Relaxed structures from a DFT study of these cases:
- trichloro(cyclopentadienyl)hafnium adsorbed on a full inhibitor layer of aniline (bound by aniline + OH* → C6H6N* + H2O; 4.2 per nm²) on amorphous HfO2 with 6.7 OH per nm²
- the reaction [C6H6N]* + HfCpCl3 → Cl* + [C6H6N]Hf(C5H5)Cl2 (HfCpCl3 = trichloro(cyclopentadienyl)hafnium) at a full inhibitor layer of aniline (bound by aniline + OH* → C6H6N* + H2O; 4.2 per nm²) on amorphous HfO2 with 6.7 OH per nm²
- the reaction O-H* + HfCpCl3 → O-Hf(C5H5)Cl2* + HCl (HfCpCl3 = trichloro(cyclopentadienyl)hafnium) at a full inhibitor layer of aniline (bound by aniline + OH* → C6H6N* + H2O; 4.2 per nm²) on amorphous HfO2 with 6.7 OH per nm²
- the reaction O-H* + HfCpCl3 → O-HfCl3* + CpH (HfCpCl3 = trichloro(cyclopentadienyl)hafnium) at a full inhibitor layer of aniline (bound by aniline + OH* → C6H6N* + H2O; 4.2 per nm²) on amorphous HfO2 with 6.7 OH per nm²
- trichloro(cyclopentadienyl)hafnium adsorbed on a full inhibitor layer of aniline (bound by aniline + OH* → C6H6N* + H2O; 4.2 per nm²), less one molecule per cell, on amorphous HfO2 with 6.7 OH per nm²
- the reaction [C6H6N]* + HfCpCl3 → Cl* + [C6H6N]Hf(C5H5)Cl2 (HfCpCl3 = trichloro(cyclopentadienyl)hafnium) at a full inhibitor layer of aniline (bound by aniline + OH* → C6H6N* + H2O; 4.2 per nm²), less one molecule per cell, on amorphous HfO2 with 6.7 OH per nm²
- the reaction O-H* + HfCpCl3 → O-Hf(C5H5)Cl2* + HCl (HfCpCl3 = trichloro(cyclopentadienyl)hafnium) at a full inhibitor layer of aniline (bound by aniline + OH* → C6H6N* + H2O; 4.2 per nm²), less one molecule per cell, on amorphous HfO2 with 6.7 OH per nm²
- the reaction O-H* + HfCpCl3 → O-HfCl3* + CpH (HfCpCl3 = trichloro(cyclopentadienyl)hafnium) at a full inhibitor layer of aniline (bound by aniline + OH* → C6H6N* + H2O; 4.2 per nm²), less one molecule per cell, on amorphous HfO2 with 6.7 OH per nm²

They can include metastable forms and reference structures, such as a clean host or a free molecule. Learned potentials proposed many of the starting structures, and made any amorphous part.

A slab (C35Cl3H44Hf29N5O58), relaxed in r2SCAN+rVV10 with the first 49 atoms held:
174
Lattice="11.0452 0 0 -0.3012 10.8186 0 0 0 35" pbc="T T F"
H 3.936 6.808 6
O 4.147 7.473 6.655
H 0.503 1.544 7.021
H 2.618 3.776 7.005
O 1.034 0.885 7.479
O 1.971 3.436 7.627
H 6.892 8.544 7.691
O 1.544 9.102 7.869
O 9.528 8.735 8.066
Hf 3.057 7.979 8.209
H 4.377 10.627 8.22
O 2.018 6.307 8.3
O 4.565 9.685 8.311
O 6.901 8.257 8.61
Hf -0.088 9.996 8.559
O 10.165 4.413 8.75
Hf 2.333 1.742 8.914
O 4.261 1.958 8.916
Hf 1.026 4.792 8.981
H 6.879 6.044 8.958
O 9.872 0.572 9.287
O 6.962 5.309 9.578
O 7.571 2.533 9.751
Hf 8.725 8.243 9.782
O 1.72 0.124 9.932
Hf 5.617 9.168 10.042
O 1.548 3.061 10.13
Hf 8.717 4.309 10.109
O 3.958 7.954 10.117
Hf 5.618 2.347 10.356
O 9.403 6.454 10.389
O 10.53 9.066 10.431
O 5.564 0.263 10.567
Hf 8.797 1.012 10.78
O 7.66 9.826 10.836
O 0.983 5.385 10.872
O 5.046 4.194 10.951
O 6.887 7.56 10.973
O 9.74 2.813 11.216
Hf 6.206 5.764 11.69
O 1.466 8.172 11.661
Hf 0.733 10.249 11.7
Hf -0.152 6.857 11.828
Hf 0.517 3.438 11.92
O 7.726 4.499 11.956
O 4.279 2.079 12.061
O 6.846 1.814 12.203
Hf 3.387 7.977 12.179
O 5.192 9.052 12.168
O 9.964 0.187 12.263
O 1.003 1.494 12.349
O 4.177 6.126 12.351
Hf 5.153 0.294 12.647
O 10.276 5.035 12.581
O 2.79 10.182 12.555
Hf 4.045 3.955 12.814
O 9.399 8.109 12.79
Hf 7.379 8.697 12.754
O 2.073 4.039 13.16
O 6.746 6.891 13.471
O 6.697 10.462 13.507
Hf 7.473 3.155 13.568
O 5.804 4.342 13.609
O 0.435 9.918 13.725
O 0.37 6.869 13.909
Hf 10.775 1.072 13.985
O -0.054 3.152 14.19
O 8.849 1.757 14.295
O 2.996 8.102 14.267
O 4.452 0.035 14.565
Hf 10.231 5.143 14.561
O 3.869 2.826 14.812
O 8.283 4.699 14.824
Hf 10.142 8.617 14.751
Hf 2.223 10.072 14.78
O 6.488 1.908 14.945
O 7.932 8.752 14.87
H 5.671 4.983 15.004
O 1.577 1.235 15.081
Hf 1.873 3.344 15.103
Hf 7.9 0.159 15.168
O 3.227 5.259 15.224
Hf 7.473 6.655 15.366
Hf 1.882 6.803 15.38
O 9.615 10.543 15.378
O 9.482 6.822 15.594
O 0.751 5.019 15.789
O 0.938 8.634 15.845
Hf 4.852 1.491 15.914
O 5.801 5.403 15.924
H 7.51 3.482 16.64
O 6.523 0.155 16.709
N 3.107 10.682 16.866
Hf 4.15 4.851 17.027
H 3.869 10.042 17.102
H 0.835 0.524 17.207
O 2.539 3.465 17.159
N 6.889 7.458 17.231
N 2.732 6.683 17.436
H 5.916 7.294 17.463
H 3.481 7.376 17.515
H 6.316 10.447 17.524
H 9.467 8.059 17.564
N 5.123 2.866 17.702
C 7.545 3.286 17.702
H 2.222 2.86 17.844
H 9.644 3.692 17.836
H 0.473 5.396 18.037
C 2.792 0.289 18.064
C 1.445 0.672 18.088
C 7.408 8.375 18.109
C 8.785 8.659 18.154
H 4.44 2.561 18.4
C 6.374 2.947 18.385
C 8.747 3.415 18.386
H 6.083 5.857 18.646
C 1.903 6.907 18.566
N 5.093 5.646 18.739
C 0.743 6.151 18.765
C 6.574 9.073 19.014
C 9.285 9.633 19
H 10.355 9.802 19.017
H 5.519 8.804 19.062
C 3.535 0.432 19.25
C 0.887 1.228 19.236
H 10.887 1.516 19.22
H 4.583 0.138 19.257
H 3.129 8.485 19.354
C 2.234 7.889 19.503
H 2.814 4.588 19.662
C 6.445 2.721 19.762
C 8.809 3.205 19.761
C 7.086 10.065 19.844
C 8.443 10.371 19.827
C -0.045 6.368 19.889
H 10.099 5.78 20.022
C 4.781 5.403 20.062
H 5.541 2.487 20.317
H 9.744 3.319 20.298
C 2.966 0.967 20.398
C 1.638 1.385 20.395
C 7.649 2.855 20.44
C 3.56 4.805 20.423
H 9.136 0.33 20.469
H 6.42 10.606 20.508
C 1.446 8.098 20.624
H 6.649 6.137 20.836
C 0.304 7.331 20.829
C 5.693 5.69 21.095
H 3.568 1.072 21.293
H 1.192 1.809 21.287
H 1.728 8.866 21.336
H 7.671 2.696 21.512
C 3.272 4.506 21.746
H 10.735 7.486 21.707
H 8.605 8.75 21.902
H 2.316 4.055 21.988
H 5.958 8.569 22.246
C 5.405 5.371 22.411
C 4.193 4.776 22.754
C 8.099 8.611 22.847
Cl 5.894 0.833 23.04
C 6.701 8.531 23.028
Cl 9.602 0.961 23.237
H 6.14 5.584 23.18
H 3.972 4.527 23.784
C 8.711 8.532 24.125
Hf 7.435 10.649 24.092
H 9.77 8.593 24.323
C 6.444 8.411 24.416
H 5.468 8.352 24.876
C 7.688 8.397 25.093
H 7.827 8.341 26.16
Cl 7.574 0.585 26.295

A slab (C35Cl3H44Hf29N5O58), relaxed in r2SCAN+rVV10 with the first 49 atoms held:
174
Lattice="11.0452 0 0 -0.3012 10.8186 0 0 0 35" pbc="T T F"
H 3.936 6.808 6
O 4.147 7.473 6.655
H 0.503 1.544 7.021
H 2.618 3.776 7.005
O 1.034 0.885 7.479
O 1.971 3.436 7.627
H 6.892 8.544 7.691
O 1.544 9.102 7.869
O 9.528 8.735 8.066
Hf 3.057 7.979 8.209
H 4.377 10.627 8.22
O 2.018 6.307 8.3
O 4.565 9.685 8.311
O 6.901 8.257 8.61
Hf -0.088 9.996 8.559
O 10.165 4.413 8.75
Hf 2.333 1.742 8.914
O 4.261 1.958 8.916
Hf 1.026 4.792 8.981
H 6.879 6.044 8.958
O 9.872 0.572 9.287
O 6.962 5.309 9.578
O 7.571 2.533 9.751
Hf 8.725 8.243 9.782
O 1.72 0.124 9.932
Hf 5.617 9.168 10.042
O 1.548 3.061 10.13
Hf 8.717 4.309 10.109
O 3.958 7.954 10.117
Hf 5.618 2.347 10.356
O 9.403 6.454 10.389
O 10.53 9.066 10.431
O 5.564 0.263 10.567
Hf 8.797 1.012 10.78
O 7.66 9.826 10.836
O 0.983 5.385 10.872
O 5.046 4.194 10.951
O 6.887 7.56 10.973
O 9.74 2.813 11.216
Hf 6.206 5.764 11.69
O 1.466 8.172 11.661
Hf 0.733 10.249 11.7
Hf -0.152 6.857 11.828
Hf 0.517 3.438 11.92
O 7.726 4.499 11.956
O 4.279 2.079 12.061
O 6.846 1.814 12.203
Hf 3.387 7.977 12.179
O 5.192 9.052 12.168
O 9.962 0.186 12.264
O 1.002 1.493 12.349
O 4.176 6.126 12.348
Hf 5.152 0.294 12.647
O 10.275 5.036 12.58
O 2.79 10.182 12.556
Hf 4.045 3.955 12.813
O 9.399 8.109 12.789
Hf 7.378 8.7 12.753
O 2.073 4.039 13.16
O 6.745 6.894 13.473
O 6.695 10.463 13.51
Hf 7.47 3.155 13.57
O 5.803 4.342 13.61
O 0.434 9.917 13.725
O 0.368 6.87 13.91
Hf 10.774 1.072 13.985
O -0.055 3.151 14.187
O 8.847 1.755 14.299
O 2.994 8.099 14.268
O 4.452 0.035 14.565
Hf 10.227 5.144 14.559
Hf 10.142 8.617 14.748
O 3.868 2.826 14.814
O 8.279 4.701 14.823
Hf 2.223 10.07 14.778
O 6.487 1.906 14.95
O 7.935 8.757 14.865
H 5.664 4.997 15.01
O 1.576 1.233 15.08
Hf 1.872 3.342 15.101
Hf 7.899 0.158 15.171
O 3.228 5.26 15.225
Hf 7.468 6.665 15.367
Hf 1.879 6.801 15.382
O 9.617 10.544 15.38
O 9.478 6.824 15.592
O 0.751 5.017 15.78
O 0.941 8.635 15.845
Hf 4.849 1.488 15.914
O 5.794 5.417 15.927
H 7.474 3.541 16.631
O 6.523 0.155 16.719
N 3.108 10.672 16.862
Hf 4.139 4.853 17.029
H 3.873 10.034 17.095
H 0.838 0.517 17.205
O 2.532 3.463 17.159
N 6.885 7.496 17.219
N 2.696 6.648 17.458
H 5.913 7.325 17.455
H 9.461 8.136 17.515
H 6.311 10.439 17.528
H 3.424 7.356 17.582
N 5.111 2.87 17.703
C 7.528 3.3 17.681
H 2.207 2.865 17.847
H 9.626 3.711 17.794
H 0.498 5.229 18.02
C 2.797 0.282 18.059
C 1.451 0.671 18.082
C 7.408 8.392 18.118
C 8.78 8.7 18.142
C 8.742 3.402 18.347
H 4.433 2.554 18.4
C 6.37 2.927 18.37
C 1.799 6.854 18.543
H 6.115 5.853 18.562
N 5.126 5.668 18.706
C 0.681 6.031 18.723
C 9.288 9.634 19.027
H 10.353 9.822 19.025
H 5.534 8.755 19.133
C 6.583 9.039 19.069
C 3.54 0.421 19.244
C 0.901 1.246 19.224
H 10.902 1.536 19.206
H 4.581 0.105 19.259
H 2.887 8.532 19.326
C 2.02 7.891 19.451
C 6.467 2.636 19.732
C 8.829 3.13 19.71
H 2.825 4.803 19.776
C 10.864 6.253 19.79
H 9.991 5.619 19.901
C 7.104 9.986 19.944
C 8.457 10.306 19.918
C 4.89 5.399 20.039
H 9.772 3.233 20.234
H 5.575 2.377 20.294
C 2.98 0.98 20.385
C 1.658 1.416 20.378
C 7.684 2.742 20.392
C 3.648 4.906 20.478
C 1.159 8.1 20.517
H 9.159 0.246 20.579
H 6.439 10.486 20.641
H 6.884 5.891 20.67
C 0.051 7.281 20.695
C 5.908 5.542 20.999
H 1.361 8.912 21.207
H 3.584 1.086 21.279
H 1.225 1.869 21.262
H 7.723 2.536 21.455
H 10.413 7.453 21.518
C 3.444 4.567 21.807
Cl 4.218 8.828 22.017
H 2.471 4.198 22.113
C 5.703 5.176 22.317
H 7.142 7.792 22.338
C 4.467 4.692 22.741
H 8.261 10.177 22.814
H 6.528 5.247 23.019
Cl 5.829 1.258 23.202
C 7.182 8.295 23.293
C 7.763 9.558 23.544
H 4.311 4.4 23.772
Hf 5.31 9.822 23.816
C 6.589 7.841 24.498
H 6.022 6.93 24.618
C 7.541 9.882 24.907
H 7.846 10.795 25.396
C 6.825 8.817 25.498
Cl 3.71 9.847 25.52
H 6.478 8.773 26.518

A slab (C35Cl3H44Hf29N5O58), relaxed in r2SCAN+rVV10 with the first 49 atoms held:
174
Lattice="11.0452 0 0 -0.3012 10.8186 0 0 0 35" pbc="T T F"
H 3.936 6.808 6
O 4.147 7.473 6.655
H 0.503 1.544 7.021
H 2.618 3.776 7.005
O 1.034 0.885 7.479
O 1.971 3.436 7.627
H 6.892 8.544 7.691
O 1.544 9.102 7.869
O 9.528 8.735 8.066
Hf 3.057 7.979 8.209
H 4.377 10.627 8.22
O 2.018 6.307 8.3
O 4.565 9.685 8.311
O 6.901 8.257 8.61
Hf -0.088 9.996 8.559
O 10.165 4.413 8.75
Hf 2.333 1.742 8.914
O 4.261 1.958 8.916
Hf 1.026 4.792 8.981
H 6.879 6.044 8.958
O 9.872 0.572 9.287
O 6.962 5.309 9.578
O 7.571 2.533 9.751
Hf 8.725 8.243 9.782
O 1.72 0.124 9.932
Hf 5.617 9.168 10.042
O 1.548 3.061 10.13
Hf 8.717 4.309 10.109
O 3.958 7.954 10.117
Hf 5.618 2.347 10.356
O 9.403 6.454 10.389
O 10.53 9.066 10.431
O 5.564 0.263 10.567
Hf 8.797 1.012 10.78
O 7.66 9.826 10.836
O 0.983 5.385 10.872
O 5.046 4.194 10.951
O 6.887 7.56 10.973
O 9.74 2.813 11.216
Hf 6.206 5.764 11.69
O 1.466 8.172 11.661
Hf 0.733 10.249 11.7
Hf -0.152 6.857 11.828
Hf 0.517 3.438 11.92
O 7.726 4.499 11.956
O 4.279 2.079 12.061
O 6.846 1.814 12.203
Hf 3.387 7.977 12.179
O 5.192 9.052 12.168
O 9.964 0.188 12.263
O 4.179 6.126 12.35
O 1.003 1.495 12.352
Hf 5.154 0.294 12.648
O 10.277 5.035 12.582
O 2.789 10.182 12.556
Hf 4.044 3.954 12.813
O 9.398 8.109 12.79
Hf 7.379 8.695 12.754
O 2.072 4.039 13.158
O 6.747 6.89 13.473
O 6.7 10.46 13.506
Hf 7.474 3.154 13.568
O 5.803 4.339 13.613
O 0.433 9.918 13.725
O 0.368 6.869 13.908
Hf 10.776 1.072 13.988
O -0.053 3.153 14.192
O 8.85 1.758 14.298
O 2.999 8.098 14.264
O 4.454 0.031 14.564
Hf 10.232 5.145 14.562
O 3.869 2.821 14.81
O 8.283 4.706 14.817
Hf 10.143 8.616 14.75
Hf 2.223 10.073 14.778
O 6.487 1.9 14.94
O 7.933 8.751 14.872
H 5.675 4.987 14.993
O 1.576 1.232 15.085
Hf 1.874 3.343 15.102
Hf 7.899 0.158 15.168
O 3.227 5.251 15.217
Hf 7.475 6.662 15.37
Hf 1.885 6.802 15.376
O 9.615 10.54 15.38
O 9.485 6.825 15.601
O 0.754 5.018 15.79
O 0.942 8.633 15.84
Hf 4.852 1.489 15.912
O 5.8 5.409 15.917
H 7.493 3.51 16.588
O 6.526 0.149 16.713
N 3.114 10.679 16.857
Hf 4.155 4.844 17.017
H 3.88 10.037 17.075
O 2.544 3.453 17.156
N 6.884 7.463 17.236
H 0.845 0.521 17.251
N 2.741 6.682 17.424
H 5.909 7.288 17.449
H 3.496 7.369 17.499
H 6.316 10.443 17.529
C 7.554 3.309 17.647
H 9.451 8.104 17.617
N 5.137 2.864 17.694
H 9.65 3.745 17.734
H 2.247 2.823 17.828
H 0.459 5.433 18.024
C 2.817 0.27 18.069
C 1.47 0.648 18.125
C 7.377 8.374 18.137
C 8.749 8.674 18.216
C 8.77 3.451 18.303
H 4.468 2.56 18.406
C 6.401 2.952 18.352
C 1.916 6.918 18.556
N 5.087 5.637 18.736
H 6.076 5.854 18.662
C 0.742 6.184 18.752
C 6.517 9.045 19.039
H 5.464 8.767 19.055
C 9.221 9.626 19.104
H 4.634 0.111 19.214
C 3.585 0.395 19.24
H 10.288 9.805 19.152
C 0.931 1.167 19.301
H 10.93 1.45 19.314
H 3.173 8.47 19.343
C 2.266 7.893 19.492
H 2.772 4.596 19.601
C 6.507 2.718 19.726
C 8.864 3.238 19.675
C -0.048 6.422 19.87
C 7 10.016 19.909
C 8.355 10.33 19.938
C 4.759 5.337 20.045
H 10.081 5.856 19.998
H 9.808 3.369 20.191
H 5.618 2.469 20.298
C 3.036 0.894 20.413
C 1.703 1.295 20.45
C 7.724 2.866 20.377
C 3.523 4.752 20.372
H 9.029 0.272 20.61
C 1.476 8.124 20.607
H 6.317 10.535 20.573
C 0.316 7.385 20.804
H 6.64 5.982 20.858
C 5.672 5.549 21.093
H 3.657 0.988 21.298
H 1.762 8.891 21.317
H 1.271 1.686 21.362
H 7.772 2.702 21.447
H 8.362 7.954 21.512
C 3.223 4.395 21.678
H 10.742 7.581 21.669
H 2.256 3.955 21.893
H 5.913 8.693 22.296
C 5.373 5.174 22.391
C 7.964 7.865 22.514
C 4.146 4.591 22.701
C 6.676 8.27 22.929
Cl 10.356 10.262 23.054
H 6.111 5.331 23.171
Cl 7.147 0.703 23.375
H 3.914 4.298 23.717
H 9.667 6.999 23.669
C 8.651 7.366 23.651
Hf 8.285 9.789 24.039
C 6.569 8.038 24.322
C 7.788 7.469 24.766
H 5.712 8.265 24.939
H 8.027 7.197 25.782
Cl 8.641 10.221 26.305

A slab (C35Cl2H43Hf29N5O58), relaxed in r2SCAN+rVV10 with the first 49 atoms held:
172
Lattice="11.0452 0 0 -0.3012 10.8186 0 0 0 35" pbc="T T F"
H 3.936 6.808 6
O 4.147 7.473 6.655
H 0.503 1.544 7.021
H 2.618 3.776 7.005
O 1.034 0.885 7.479
O 1.971 3.436 7.627
H 6.892 8.544 7.691
O 1.544 9.102 7.869
O 9.528 8.735 8.066
Hf 3.057 7.979 8.209
H 4.377 10.627 8.22
O 2.018 6.307 8.3
O 4.565 9.685 8.311
O 6.901 8.257 8.61
Hf -0.088 9.996 8.559
O 10.165 4.413 8.75
Hf 2.333 1.742 8.914
O 4.261 1.958 8.916
Hf 1.026 4.792 8.981
H 6.879 6.044 8.958
O 9.872 0.572 9.287
O 6.962 5.309 9.578
O 7.571 2.533 9.751
Hf 8.725 8.243 9.782
O 1.72 0.124 9.932
Hf 5.617 9.168 10.042
O 1.548 3.061 10.13
Hf 8.717 4.309 10.109
O 3.958 7.954 10.117
Hf 5.618 2.347 10.356
O 9.403 6.454 10.389
O 10.53 9.066 10.431
O 5.564 0.263 10.567
Hf 8.797 1.012 10.78
O 7.66 9.826 10.836
O 0.983 5.385 10.872
O 5.046 4.194 10.951
O 6.887 7.56 10.973
O 9.74 2.813 11.216
Hf 6.206 5.764 11.69
O 1.466 8.172 11.661
Hf 0.733 10.249 11.7
Hf -0.152 6.857 11.828
Hf 0.517 3.438 11.92
O 7.726 4.499 11.956
O 4.279 2.079 12.061
O 6.846 1.814 12.203
Hf 3.387 7.977 12.179
O 5.192 9.052 12.168
O 9.989 0.187 12.25
O 1.022 1.507 12.358
O 4.168 6.121 12.359
Hf 5.153 0.294 12.621
O 10.293 5.028 12.62
O 2.792 10.171 12.558
Hf 7.37 8.697 12.738
Hf 4.02 3.931 12.817
O 9.395 8.1 12.756
O 2.066 4.084 13.218
O 6.722 6.91 13.481
O 6.695 10.474 13.466
Hf 7.44 3.197 13.591
O 5.753 4.334 13.654
O 0.45 9.906 13.705
O 0.375 6.896 13.902
Hf 10.805 1.085 13.987
O 8.87 1.801 14.209
O -0.011 3.145 14.269
O 3.059 8.081 14.261
O 4.434 0.136 14.52
Hf 10.218 5.117 14.607
Hf 10.16 8.606 14.692
O 3.811 2.759 14.821
O 8.223 4.791 14.752
O 7.962 8.772 14.818
Hf 2.229 10.107 14.761
Hf 7.946 0.187 15.082
O 1.598 1.151 15.102
O 6.572 1.958 15.1
Hf 1.872 3.312 15.233
H 5.584 5.1 15.222
O 9.638 10.552 15.331
Hf 7.484 6.724 15.375
Hf 1.91 6.844 15.36
O 3.239 5.173 15.575
O 9.494 6.845 15.6
O 0.808 5.123 15.752
O 0.954 8.632 15.818
Hf 4.869 1.488 15.932
O 5.803 5.557 16.082
O 6.271 10.699 16.549
H 4.206 9.883 16.556
N 3.392 10.449 16.797
H 6.295 9.788 16.89
H 9.461 8.906 17.065
O 1.586 3.087 17.309
Cl 9.543 3.889 17.325
Hf 4.156 5.164 17.346
H -0.023 6.177 17.345
N 7.041 7.687 17.266
H 6.941 2.358 17.37
N 2.617 6.972 17.52
N 4.383 2.943 17.633
H 6.259 7.232 17.734
H 3.222 7.781 17.682
H 3.41 2.728 17.882
C 8.986 8.979 18.027
H 1.541 0.265 18.192
C 3.242 10.352 18.19
C 0.32 6.475 18.326
C 7.749 8.358 18.252
C 6.548 2.128 18.356
H 6.553 5.326 18.364
C 1.595 7.058 18.5
H 5.238 9.606 18.546
C 5.241 2.485 18.686
Hf 0.574 3.923 18.684
N 5.665 5.586 18.792
H 10.644 10.04 18.794
C 2.056 10.738 18.818
H 8.312 1.082 18.96
C 9.665 9.644 19.031
C 4.298 9.895 18.999
H 9.421 6.12 19.168
C 7.348 1.466 19.274
H 10.821 1.163 19.433
C 10.416 6.504 19.363
Cl 2.831 4.728 19.507
C 7.247 8.445 19.568
C 1.849 7.655 19.727
H 6.303 7.971 19.795
H 8.856 2.898 19.904
H 2.812 8.11 19.881
C 10.907 2.066 20.016
C 4.813 2.295 20.001
H 7.609 4.412 20.123
C 5.845 5.617 20.17
C 1.936 10.635 20.198
H 3.813 2.578 20.281
C 9.858 2.978 20.275
C 9.151 9.722 20.319
C 4.19 9.867 20.38
C 6.928 1.31 20.586
H 4.154 6.871 20.584
C 10.72 7.072 20.591
C 7.934 9.099 20.574
H 1.286 0.029 20.666
H 1.992 2.106 20.675
C 1.019 2.564 20.671
C 6.93 4.959 20.767
C 0.921 7.652 20.755
C 5.668 1.763 20.949
C 4.974 6.318 21.017
H 5.04 9.544 20.968
C 3.002 10.24 20.994
C 10.353 4.011 21.082
H 9.692 10.229 21.109
H 7.579 0.841 21.311
C 0.671 3.77 21.316
H 9.785 4.854 21.434
H 9.981 7.095 21.381
H 7.508 9.114 21.573
H 1.183 8.126 21.694
H 1.349 4.41 21.86
H 5.325 1.662 21.972
C 7.105 4.959 22.142
H 2.897 10.195 22.072
C 5.161 6.331 22.391
H 7.927 4.4 22.575
C 6.222 5.644 22.971
H 4.469 6.889 23.013
H 6.361 5.644 24.045

A slab (C35Cl3H44Hf29N5O58), relaxed in r2SCAN+rVV10 with the first 49 atoms held:
174
Lattice="11.0452 0 0 -0.3012 10.8186 0 0 0 35" pbc="T T F"
H 3.936 6.808 6
O 4.147 7.473 6.655
H 0.503 1.544 7.021
H 2.618 3.776 7.005
O 1.034 0.885 7.479
O 1.971 3.436 7.627
H 6.892 8.544 7.691
O 1.544 9.102 7.869
O 9.528 8.735 8.066
Hf 3.057 7.979 8.209
H 4.377 10.627 8.22
O 2.018 6.307 8.3
O 4.565 9.685 8.311
O 6.901 8.257 8.61
Hf -0.088 9.996 8.559
O 10.165 4.413 8.75
Hf 2.333 1.742 8.914
O 4.261 1.958 8.916
Hf 1.026 4.792 8.981
H 6.879 6.044 8.958
O 9.872 0.572 9.287
O 6.962 5.309 9.578
O 7.571 2.533 9.751
Hf 8.725 8.243 9.782
O 1.72 0.124 9.932
Hf 5.617 9.168 10.042
O 1.548 3.061 10.13
Hf 8.717 4.309 10.109
O 3.958 7.954 10.117
Hf 5.618 2.347 10.356
O 9.403 6.454 10.389
O 10.53 9.066 10.431
O 5.564 0.263 10.567
Hf 8.797 1.012 10.78
O 7.66 9.826 10.836
O 0.983 5.385 10.872
O 5.046 4.194 10.951
O 6.887 7.56 10.973
O 9.74 2.813 11.216
Hf 6.206 5.764 11.69
O 1.466 8.172 11.661
Hf 0.733 10.249 11.7
Hf -0.152 6.857 11.828
Hf 0.517 3.438 11.92
O 7.726 4.499 11.956
O 4.279 2.079 12.061
O 6.846 1.814 12.203
Hf 3.387 7.977 12.179
O 5.192 9.052 12.168
O 9.969 0.189 12.257
O 1.005 1.496 12.347
O 4.174 6.124 12.353
Hf 5.162 0.295 12.648
O 10.277 5.035 12.583
O 2.79 10.183 12.557
Hf 4.046 3.952 12.812
O 9.393 8.112 12.796
Hf 7.371 8.686 12.764
O 2.073 4.041 13.161
O 6.741 6.886 13.477
O 6.703 10.458 13.515
Hf 7.478 3.155 13.57
O 5.803 4.336 13.616
O 0.435 9.917 13.723
O 0.373 6.87 13.9
Hf 10.773 1.071 13.979
O -0.051 3.152 14.195
O 8.85 1.754 14.295
O 3.001 8.099 14.262
O 4.458 0.037 14.562
Hf 10.235 5.145 14.564
Hf 10.138 8.616 14.749
O 3.869 2.82 14.809
O 8.285 4.701 14.824
Hf 2.227 10.084 14.769
O 7.917 8.742 14.896
O 6.497 1.909 14.952
H 5.689 4.966 15
O 1.583 1.233 15.063
Hf 1.874 3.344 15.101
Hf 7.897 0.157 15.18
O 3.218 5.237 15.226
Hf 7.48 6.657 15.395
Hf 1.882 6.819 15.369
O 9.615 10.542 15.368
O 9.496 6.822 15.587
O 0.757 5.029 15.798
O 0.939 8.632 15.839
Hf 4.858 1.494 15.915
O 5.801 5.395 15.924
O 6.51 0.15 16.713
H 7.545 3.612 16.658
N 3.086 10.699 16.855
Hf 4.143 4.884 16.997
H 0.807 0.551 17.117
O 2.572 3.48 17.149
H 3.838 10.061 17.127
N 6.968 7.338 17.31
H 3.599 7.513 17.348
N 2.879 6.785 17.358
H 9.476 8.206 17.477
H 6.293 10.421 17.517
N 5.162 2.902 17.669
C 7.571 3.379 17.712
H 6.172 6.899 17.761
H 2.209 2.962 17.88
H 9.641 3.896 17.904
C 2.745 0.348 18.021
C 1.401 0.738 18
H 0.759 5.372 18.147
C 7.43 8.361 18.112
C 8.767 8.782 18.061
H 4.475 2.598 18.363
C 6.405 2.971 18.361
C 8.753 3.543 18.424
C 2.111 6.995 18.537
C 1.022 6.171 18.831
C 9.216 9.835 18.841
H 10.266 10.09 18.803
H 10.831 1.667 19.046
C 6.577 9.024 19.024
C 0.825 1.364 19.101
C 3.459 0.528 19.218
Cl 4.865 5.572 19.236
H 3.272 8.675 19.192
H 5.563 8.65 19.151
H 4.498 0.207 19.269
C 2.426 8.033 19.413
C 6.47 2.678 19.727
C 8.356 10.512 19.696
C 8.805 3.28 19.789
C 7.037 10.081 19.8
C 0.275 6.392 19.983
H 5.574 2.357 20.25
H 10.467 5.757 20.195
H 9.016 0.51 20.307
C 2.869 1.121 20.327
C 1.552 1.569 20.267
H 9.724 3.421 20.347
C 7.657 2.827 20.43
H 6.369 10.556 20.511
C 1.679 8.247 20.561
H 7.798 5.931 20.819
C 0.602 7.421 20.858
H 8.905 8.125 20.87
H 1.092 2.053 21.119
H 2.967 3.95 21.112
H 3.446 1.24 21.237
H 1.947 9.06 21.226
H 7.679 2.585 21.488
C 7.661 6.591 21.67
C 8.281 7.828 21.703
H 6.467 4.445 21.847
H 0.021 7.575 21.759
H 3.691 6.386 21.915
C 2.844 4.341 22.112
C 3.226 5.635 22.535
N 6.231 4.933 22.711
C 6.835 6.185 22.726
C 8.088 8.692 22.776
H 8.566 9.664 22.789
Cl 5.142 1.783 23.124
H 1.924 2.642 23.237
C 2.283 3.661 23.226
Hf 4.715 4.04 23.704
C 6.637 7.06 23.803
C 7.259 8.3 23.821
C 2.927 5.744 23.913
C 2.335 4.526 24.337
H 3.124 6.602 24.54
H 6.02 6.751 24.64
H 7.097 8.963 24.664
H 2.02 4.293 25.343
Cl 5.287 4.288 25.966
